| Formula | Symmetry | Case | Theory | Remark | Result |
|---|---|---|---|---|---|
| RuSi | Pm-3m | in shear on (123) along [-1-11], other stresses relaxed | r²SCAN | not checked against measurements; in r2SCAN an instability sets in before the peak | shear strain (engineering) at peak stress 21 % |
| single PtSe2 sheet on a polar monolayer In2Te3 substrate of the α-In2Se3 structure type | - | cells: 2×2 on √3×√3, twist: 30°, polar layer: strained to match, dipole toward PtSe2, fourfold side at the interface | HSE06 on r²SCAN+rVV10 geometries | not checked against measurements | conduction band edge difference (PtSe2 minus polar layer) -0.508 eV; lowest conduction-band energy of PtSe2 referred to the vacuum on the polar-layer side of the heterostructure -5.089 eV |
| dissociation of adsorbed SiBr2N(CH3)2 to adsorbed N(CH3)2 and SiBr2 on Si-terminated HfSi(210) (lattice constants b < c < a) | - | - | rev-vdW-DF2 | not checked against measurements; a bond is so stretched that an adsorbate may be little more than its pieces | reaction energy at infinite separation of the adsorbed species -0.12 eV |
| hydroxylated (101) face of α-cristobalite SiO2 with 4.9 OH nm⁻² present as single silanols | - | gain peak (mostly the bend of OH bonded to Hf and Si) in the infrared difference spectrum (after less before, reacting groups only, field normal to the surface, 20 cm-1 line width) of the step O-HfCl3* + H → O-HfCl2* + HCl (earlier: HfCl4 binds at O-H and loses Cl as HCl), 1.6 nm² supercell | r²SCAN+rVV10 | such values missed their lab check in r2SCAN+rVV10; the product may have lower forms | harmonic normal-mode frequency 1103 cm⁻¹ |
| clean W(110) | - | O atom (bonded to C, and to 2 W of the surface) of intact adsorbed CF3COOH, at a coverage of 0.88/nm² | RPBE ΔSCF on r²SCAN+rVV10 geometries | not checked against measurements | BE(O 1s) + Φ(adsorbate-free surface) − BE(O 1s, O bonded to C in CF3COOH gas) -2.86 eV |
| otherwise clean Si0.5Ge0.5(001)-2×1 with its in-plane lattice constant fixed to that of Si (strain −2.0%) | - | reaction GaCH3* → Ga* + CH3* (decomposition of an adsorbed fragment; the group's CH3 moves to a surface Ge atom that is two bonds from its site) bridging the two atoms of one dimer (Si and Si), surface cell area 2.36 nm² | r²SCAN+rVV10 | one random arrangement of the alloy; the surface rearranged as it relaxed | product-state bond length of the newly formed C–Ge bond 1.97 Å |
| clean TiN(100) | - | I atom (bonded to Ti of the surface) of reacted HI (split into I (on Ti) and H (on Ti)), at a coverage of 0.86/nm² | RPBE ΔSCF on r²SCAN+rVV10 geometries | not checked against measurements; other products may be lower | BE(I 3d5/2) + Φ(adsorbate-free surface) − BE(I 3d5/2, I bonded to H in HI gas) -5.88 eV |
| diamond cubic Si | - | pair made of a substitutional Pt impurity and the C interstitial (Pt_Si–C_i), M_tot = 0 μ_B at q = 0, M_tot = 1 μ_B at q = -1, metastable state at q = -1 | HSE06 | the same atoms are lower as another defect; the spin is unsure; such values missed their lab check | relaxation energy in charge state 0, from the equilibrium geometry of charge state -1 0.06 eV; Huang–Rhys factor for lattice relaxation after the charge-state change -1 → 0, evaluated in charge state 0 2.7; effective phonon energy at charge 0, 0/-1 configuration coordinate 22 meV; relaxation energy in charge state -1, from the equilibrium geometry of charge state 0 0.06 eV; Huang–Rhys factor for lattice relaxation after the charge-state change 0 → -1, evaluated in charge state -1 2.7; effective phonon energy at charge -1, 0/-1 configuration coordinate 23 meV |
| O interstitial near the SiO2/4H-SiC(1-100) interface | - | 0.0 Å into the 4H-SiC from interface 2, bonded to 2 Si at charge +1, bonded to 2 Si at charge -2 | TASK | one site in one model; its rebonding leaves an atom further out short of a bond; the defect moves or rebonds away from this site; its depth differs with its charge; the same calculation in HSE06 missed its lab check | U_eff = E(q+1) + E(q−1) − 2E(q) at q = 0 3.15 eV; U_eff = E(q+1) + E(q−1) − 2E(q) at q = -1 -1.40 eV |
| Ga2O3 (amorphous) | - | Ga atom (bonded to 4 O; 2.54 Å from the defect) at interstitial H (charge -1; as a hydroxyl; nearest metals Ga at 2.4 Å, Ga at 2.4 Å, Ga at 2.5 Å, Ga at 3.0 Å and Ga at 3.2 Å) | r²SCAN | such values missed their lab check; a learned potential made the glass; metals trap two of the electrons | ⁷¹Ga quadrupole coupling C_Q (eQV_zz/h) 17.8 MHz; asymmetry parameter η of the electric field gradient tensor 0.75 |
| non-crystalline In-Zn oxide of metal composition In:Zn = 1:2 | - | O atom (bonded to 2 In and 2 Zn; 2.71 Å from the defect) at an O vacancy holding two H (charge 0; as two H on metals; the missing O was bonded to 1 In and 3 Zn; nearest metals Zn at 1.9 Å, Zn at 2.0 Å, In at 2.1 Å, Zn at 2.7 Å and Zn at 2.9 Å) | r²SCAN | not checked against measurements; a learned potential made the glass; with the core hole its sign may differ | initial-state O 1s core-level shift (CLS) from the mean O binding energy in the defect-free film 0.60 eV; defect-induced initial-state shift in the O 1s binding energy of the same atom -0.24 eV |
| Co(acac)2 adsorbed on Si-terminated CoSi2(111) precovered with 2.7 acac per nm² | - | 1.49 nm² cell, acac: acetylacetonate | rev-vdW-DF2 | this method missed its lab check on clean surfaces; an adsorbed state may be short-lived; the search may have missed a lower arrangement of the layer; it binds differently on the clean surface | shift in adsorption energy vs. the clean surface (positive if weaker) 1.06 eV |
| In2O3 (amorphous) | - | In atom (bonded to 6 O at 2.10 to 2.30 Å), defect-free, melt-quenched sample 5 | HSE06 on r²SCAN geometries | such values missed their lab check, which had only other elements; a learned potential made the glass | indium-115 quadrupolar coupling C_Q 257 MHz |
| breaking of the silicon-silicon bond in Si(SiH3)(OH)2-SiH3 (a molecular model of silicon) by the OH⁻ ion in water | - | 4 additional explicit water molecules, 1 M etchant, associative mechanism | LC-ωPBE-D3(BJ)/SMD//B3LYP-D4 | this method missed its lab check | ΔG‡(25 °C, largest rise from reactants or any earlier minimum) 58.1 kJ mol⁻¹; log10 of the Eyring rate constant per bond (s⁻¹) at 25 °C and 1 M etchant 2.6 |
| Hf(NMe2)4 adsorbed on GaAs(100)-(2×2), ending in As dimers with one H each | - | coverage 0.78 per nm², intact | r²SCAN+rVV10 | - | Bader charge on the adsorbate (net, positive for electron loss) -0.04 e; E_vac(after adsorption) − E_vac(before adsorption) -0.01 eV |
| V_O containing one H in amorphous Al_1Sn_2Zn_4O_x | - | mean across sites, EF at CBM, reservoirs ½O2 and ½H2 | r²SCAN | a learned potential made the glass; not checked against measurements; some of its traps are shallow in r2SCAN, and may ionise in a larger cell; at some sites another trap is over 1 eV lower | E^f (q = -1) 4.23 eV |
| cubic GaP | - | Cr incorporated on the Ga sublattice (Cr_Ga), charge 0, spin 3/2, about C3v symmetry, nucleus: Ga with 4 P at 2.35 to 2.36 Å, 3.81 Å from the atom with the most spin, mean of 3 alike | HSE06 | - | integrated spin magnetization in the atom's Voronoi volume 0.004 electrons; l = 0 projected spin population in the atom's PAW sphere 0.002 electrons; p-projected spin magnetization within the atom's PAW sphere -0.002 electrons; integrated d spin density inside the atomic PAW sphere 0.001 electrons |
| low-density amorphous InGaZnO4 (4.75 g/cm³) | - | Zn atom (neighbours O at 1.93, 2.01 and 2.08 Å; H at 1.58 Å; nearest metal Zn at 3.07 Å; 1.58 Å from the defect) at two interstitial H from a split H2 (charge 0; as one H on metal and a hydroxyl; the metals nearest to either H are Zn at 1.6 Å, Ga at 2.5 Å, Zn at 2.5 Å, Ga at 3.2 Å and In at 3.7 Å) | r²SCAN | not checked against measurements; a learned potential made the glass; with the core hole its sign may differ | initial-state Zn 1s core-level shift (CLS) from the mean Zn binding energy in the defect-free film -0.33 eV; defect-induced initial-state shift in the Zn 1s binding energy of the same atom -0.48 eV |
| monoclinic HfO2 | P21/c | Ba on Hf's site next to F on O's site, charge -3, on the O site with 3 Hf at 2.04 to 2.14 Å, atom: Ba with 8 O at 2.37 to 3.33 Å and 1 F at 2.51 Å, part of the defect | HSE06 ΔSCF on r²SCAN geometries | such values missed their lab check, which had only other elements | ΔEB(Ba 3d) relative to Ba_Hf (q = -2) 0.06 eV |
| orthorhombic Si2CN4 | Aea2 | Br incorporated on the N sublattice (Br_N), substitution at the 8b Wyckoff site, 1-fold coordinated by carbon, mean distance 1.21 Å, chemical potentials set to those of the pure elements | r²SCAN with HSE06 band edges | not converged with the cell's size; not checked against measurements | formation energy with the Fermi level at midgap 2.14 eV; stable charge state q at midgap EF 0.00 e |
| single Pb atom on free-standing 1H-MoS2 monolayer with a double O_S substitution at one S column | - | adsorption site, 81-atom periodic sheet | r²SCAN+rVV10 | - | HOMO energy relative to the vacuum level on the atom's side -4.38 eV; lowest unoccupied molecular orbital (LUMO) energy with respect to the vacuum on the atom's side of the sheet -4.23 eV |
| amorphous In-Ga-Zn oxide (In:Ga:Zn = 1:1:4) | - | Zn atom (bonded to 4 O at 1.94 to 2.02 Å) (the higher in coupling of 2 such), defect-free, quenched sample 6 | r²SCAN | such values missed their lab check; a learned potential made the glass | ⁶⁷Zn NQCC (C_Q) 23.5 MHz; asymmetry parameter η of the electric field gradient tensor 0.20 |
| aqueous equilibrium [Ni(C10H12N2O8)(H2O)]²⁻ ⇌ [Ni(C10H12N2O8)(OH)]³⁻ + H⁺ | - | ligand, in any protonation state: ethylenediaminetetraacetate | r²SCAN-D4/SMD//B3LYP-D4 with 12 explicit outer waters | the same calculation in ωB97M-V/SMD missed its lab check; the method's mean absolute error on like measurements is 2.6 log units; a species may have a lower form | pK_a at 25 °C 12.7 |
| Sb in place of Si at the coincidence-lattice heterointerface of C54 TiSi2(001) and N-terminated TiN(111) | - | replacing Si 2.2 Å from the interface plane, one solute atom every 1.38 nm², surface cells coinciding 7:19, rotation angle 4.2°, TiN strained -3.1%/-3.6%, a-shortest, c-longest axis setting | r²SCAN | not checked against measurements; an idealized interface, with no sites tried inside the TiN | E_seg vs. substitutional solute in bulk TiSi2 (E_seg < 0: segregation favored) -0.68 eV |